r2SCAN meta-GGA gives the (001) monoclinic SrRuO3 surface (space group C2/m) (Sr-terminated, with O beneath) a tensile surface stress τ averaged over in-plane directions of 1.7 N/m.